First-principles data

Compound  Space group  Case  Theory  Remark  Result
Fe3CoPtNi  P3m1  -  DFT-LDA  doubtful  density of states within about 0.2 eV of the Fermi level 1.040 states/eV per atom; spin polarisation near the Fermi level -10.64 %
WMoSi₄(010)  No. 65  3.9 Å film  DFT (PBE)  -  density of states within about 0.2 eV of the Fermi level 1.121 states/eV per atom